{"formula": "ε-Cu3Sn", "sg": "Pmmn", "case": "dilute Sc solute", "xc": "DFT-r2SCAN", "remark": "it replaces Sn; with a chemical potential of 0.0 eV for the replaced atom", "E_sol relative to the pure solute element [eV]": -0.68}
{"formula": "tetragonal LaRh2Ge2 (lanthanum rhodium germanide)", "sg": "#139", "case": "Si in dilute solid solution", "xc": "DFT-r2SCAN", "remark": "it replaces Ge; with a chemical potential of -1.11 eV for the replaced atom", "E_sol relative to the pure solute element [eV]": -1.55}
{"formula": "tetragonal ScHf4N5 (scandium hafnium nitride)", "sg": "#87", "case": "V in dilute solid solution", "xc": "DFT-r2SCAN", "remark": "it replaces Hf; with a chemical potential of -2.08 eV for the replaced atom", "E_sol relative to the pure solute element [eV]": -0.92}
{"formula": "orthorhombic trititanium aluminide", "sg": "#59", "case": "Mn in dilute solid solution", "xc": "DFT-r2SCAN", "remark": "it replaces Ti; with a chemical potential of -0.11 eV for the replaced atom", "E_sol relative to the pure solute element [eV]": 0.13}
{"formula": "τ-manganese aluminum", "case": "Mg in dilute solid solution", "xc": "DFT-r2SCAN", "remark": "it replaces Mn; with a chemical potential of -0.49 eV for the replaced atom", "E_sol relative to the pure solute element [eV]": 0.54}
{"formula": "cubic Sc2Co21B6 (scandium cobalt boride)", "sg": "#225", "case": "Zn in dilute solid solution", "xc": "DFT-r2SCAN", "remark": "it replaces Co; with a chemical potential of 0.0 eV for the replaced atom", "E_sol relative to the pure solute element [eV]": -0.17}
{"formula": "tetragonal intermetallic HoMn4Al8", "sg": "#139", "case": "Ni in dilute solid solution", "xc": "DFT-r2SCAN", "remark": "it replaces Mn; with a chemical potential of -0.6 eV for the replaced atom", "E_sol relative to the pure solute element [eV]": -1.23}
{"formula": "Heusler MgPd2Sb", "case": "Nb in dilute solid solution", "xc": "DFT-r2SCAN", "remark": "it replaces Mg; with a chemical potential of -1.15 eV for the replaced atom", "E_sol relative to the pure solute element [eV]": 0.22}
{"formula": "ThSi2-type yttrium disilicide", "sg": "#141", "case": "Se in dilute solid solution", "xc": "DFT-r2SCAN", "remark": "it replaces Si; with a chemical potential of 0.0 eV for the replaced atom", "E_sol relative to the pure solute element [eV]": 0.15}
{"formula": "tetragonal cobalt distannide", "sg": "#140", "case": "Zr in dilute solid solution", "xc": "DFT-r2SCAN", "remark": "it replaces Sn; with a chemical potential of 0.0 eV for the replaced atom", "E_sol relative to the pure solute element [eV]": -1.20}
{"formula": "tetragonal intermetallic SrMnBi2", "sg": "#139", "case": "Si in dilute solid solution", "xc": "r2SCAN+rVV10", "remark": "it replaces Bi; with a chemical potential of -0.29 eV for the replaced atom", "E_sol relative to the pure solute element [eV]": 0.35}
{"formula": "tetragonal CaCo2Ge2 (calcium cobalt germanide)", "sg": "#139", "case": "dilute boron substitutional on germanium (B_Ge)", "xc": "DFT-r2SCAN", "remark": "with a chemical potential of -0.48 eV for the replaced atom", "E_sol relative to the pure solute element [eV]": 0.18}